DFT results

decomposition step of surface-bound cyclic C(CHC)CH(O)CHCHCHCH to cyclic C(CHC)CH(O)CHCCHCH plus adsorbed H on Ru(10-11)
functional: optB88-vdW//rev-vdW-DF2
remark: not checked against measurements
reaction energy for separately adsorbed reactants and products: 0.03 eV

decomposition of surface-bound NH2 to surface-bound NH and hydrogen adatom on Mo(321)
functional: rev-vdW-DF2
remark: not checked against measurements
reaction energy for separately adsorbed reactants and products: -0.40 eV